Calculated properties

- Cd2Sn2AsP3 in C2: PBEsol E_mix (ref. CdSnP2 and CdSnAs2, both I-42d) 2.430 meV atom⁻¹